Computed values

According to transition-state theory on PBEsol with r²SCAN+rVV10's prefactor, a ruthenium adatom on rhodium (100) (remark: the same calculation in r2SCAN+rVV10 missed its lab check on barriers; functionals disagree on its spin) has a surface-diffusion hop rate per path, lowest-barrier direction, 25 °C of 7.6e-07 s⁻¹, a surface-diffusion hop rate per path, lowest-barrier direction, 100 °C of 0.0040 s⁻¹, a surface-diffusion hop rate per path, lowest-barrier direction, 250 °C of 71 s⁻¹ and a surface-diffusion hop rate per path, lowest-barrier direction, 400 °C of 16000 s⁻¹.
At the r²SCAN+rVV10 level, the reaction [C4H11O3Si]* + Ru(tmm)(CO)3 → [C4H11O3Si]Ru(tmm)(CO)2* + CO (Ru(tmm)(CO)3 = tricarbonyl(trimethylenemethane)ruthenium) at a full inhibitor layer of butyltrihydroxysilane (bound by Si(nBu)(OH)3 → SiC4H11O3* + ½ H2; 5.6 per nm²) on bare TiN(100) (1.78 nm² cell) (remark: not checked against measurements; from a constrained structure, not a true saddle) shows an apparent barrier (transition state vs. separated reactants) of 7.75 eV.
At the CCSD(T)//PBE0-D3(BJ) level, the gas-phase reaction SnH3(NHMe) → SnH2 + MeNH2 (remark: not checked against measurements) shows an enthalpy change of the reaction at 298 K of 63.6 kJ/mol.
At the transition-state theory on r²SCAN+rVV10 level, one He atom in amorphous SiO2 with one OH group to six Si (modelled as Si36O75H6) (at one cell's bottleneck, in a ring of 7 Si and 7 O atoms, centred 1.98 Å from the nearest atom of the undisturbed glass, closest contact He to H 2.07 Å) (remark: not checked against measurements; the glass is a bond-switching model; uncertain by an order of magnitude or more; a real film may be far more permeable) shows a common logarithm of that cell's permeation coefficient in mol/(m s Pa) for a dilute gas at 25 °C of -18.5, a common logarithm of that cell's permeation coefficient in mol/(m s Pa) for a dilute gas at 200 °C of -16.5 and a common logarithm of that cell's permeation coefficient in mol/(m s Pa) for a dilute gas at 400 °C of -15.5.
According to DFT-PBEsol, Ir_2 cluster on the clean RuAl(110) surface (unreacted with the surface) (remark: the same calculation in r2SCAN+rVV10 missed its lab check) has an energy of the heaped or upright form less the flat-lying form of 3.43 eV.
According to PBEsol + dilute-defect thermodynamics, Si on Mo's site in MoSi2 (I4/mmm) (remark: not checked against measurements; may not be converged with the cell's size) has a low-temperature effective formation energy at exact stoichiometry of 3.92 eV.
At the PBE0-D3(BJ)//ωB97X-D3(BJ) level, the gas-phase ion-pair formation e⁻ + GaMe(Me-amd) → Ga(Me-amd)⁺ + CH3⁻ + e⁻ (Me-amd: N,N'-dimethylacetamidinato) (remark: not checked against measurements) shows an Eth (thermochemical, 0 K) of 8.59 eV.
According to LC-ωPBE-D3(BJ)/SMD//B3LYP-D4, the aqueous cleavage of the Si-Si bond of Si(SiH3)2(OH)-SiH3 (a cluster model of silicon) by water (no further explicit waters, etchant at 1 mol/L, direct path with no adduct) (remark: this method missed its lab check; the change with temperature is unreliable) has a base-10 logarithm of the per-bond Eyring rate (s⁻¹) in neat water at 80 °C of -11.9 and a base-10 logarithm of the per-bond Eyring rate (s⁻¹) in neat water at 160 °C of -8.2.
According to r²SCAN + spin-orbit coupling + Boltzmann transport with a constant relaxation time, B2 YMg (r2SCAN-optimized geometry) (remark: the same calculation in r2SCAN missed its lab check on Hall coefficients for a constant mean free path; the mean Hall coefficient's sign depends on the scattering that is assumed) has an ordinary Hall coefficient R0 in the weak-field limit at 295 K (negative for electron-like carriers) of 0.476 ×10⁻¹⁰ m³/C.
At the PBEsol + Boltzmann transport with electron-phonon scattering level, Ti2Cu (I4/mmm) (remark: the same calculation in r2SCAN missed its lab check on Hall coefficients for a constant mean free path) shows an ordinary RH (B ∥ a, B → 0, 295 K) of 6.26 ×10⁻¹⁰ m³/C, an ordinary Hall resistivity per unit field ρH/B at 295 K for weak B along c (negative for electron-like conduction) of 0.612 ×10⁻¹⁰ m³/C, an ordinary ⟨RH⟩ (295 K, B → 0, orientation average) of 4.38 ×10⁻¹⁰ m³/C and a phonon-limited Hall mobility at 295 K from direction-averaged transport coefficients of 18 cm²/(V s).
According to dielectric-dependent range-separated hybrid r²SCAN, V_S–V_S (adjacent, same plane) in free-standing 1T-ZrS₂ monolayer (remark: a further charge may be stable) has a ground-state charge for electron chemical potential at midgap of 2 e, an upper limit of the stable charge-state range of 2 e and a minimum stable charge state of 0.00 e.
At the HSE06 on r²SCAN geometries level, an O atom (bonded to 1 In and 3 Zn; 2.76 Å from the defect) at an O vacancy (charge +2; the missing O was bonded to 4 Zn; nearest metals Zn at 2.0 Å, Zn at 2.4 Å, Zn at 2.4 Å, Zn at 2.5 Å and Zn at 3.2 Å) in amorphous indium-zinc oxide (1:5 In:Zn) (remark: such values missed their lab check; a learned potential made the glass; includes a lasting rearrangement of the glass) shows a C_Q(¹⁷O) of -1.07 MHz.
According to transition-state theory on rev-vdW-DF2//r²SCAN+rVV10, HfCl4 adsorbed on a full inhibitor layer of diethyl sulfide (bound by Et2S → C2H5S* + C2H5*; 2.5 per nm²) on clean Ru(0001) (supercell area of 1.57 nm²) (remark: not checked against measurements; the inhibitors move aside, over an unknown barrier; with estimated vibrations) has an Arrhenius desorption activation energy of the intact molecule at 250 °C of 1.34 eV, a 150 °C rate constant for desorption as the intact molecule, as log10(k/s⁻¹) of 1.7, a 250 °C rate constant for desorption as the intact molecule, as log10(k/s⁻¹) of 4.7 and a 350 °C rate constant for desorption as the intact molecule, as log10(k/s⁻¹) of 6.8.
According to ωB97X-D3(BJ), gaseous Pt(O2CH)2⁺ (doublet, cation of: bis(formato)platinum) has a net Hirshfeld charge on the Pt atom of 0.81 e, a Hirshfeld charge on each formato ligand of 0.10 e, a Hirshfeld spin on Pt of 0.76 and a Hirshfeld spin population on each formato ligand of 0.12.
At the r²SCAN-D4//PBE0-D3(BJ) level, the gas-phase reaction GaMe2(OiPr) + NH3 → GaMe(NH2)(OiPr) + CH4 (remark: not checked against measurements; the barrier from the reactants' complex may be much higher) shows a one-step enthalpic barrier at 298 K, measured from the isolated reactants of 70.4 kJ/mol.
According to LAK on r²SCAN geometries, an O atom (bonded to 2 Ga and 1 Zn; 2.90 Å from the defect) at interstitial H (charge -1; as a hydroxyl; nearest metals Ga at 2.4 Å, Zn at 2.6 Å, In at 3.0 Å, Ga at 3.1 Å and Zn at 3.3 Å) in amorphous In-Ga-Zn oxide (In:Ga:Zn = 1:3:2) (remark: such values missed their lab check; a learned potential made the glass; metals trap two of the electrons, and in HSE06 such forms are almost never as stable as charge +1; includes a lasting rearrangement of the glass) has a C_Q(¹⁷O) of 4.84 MHz.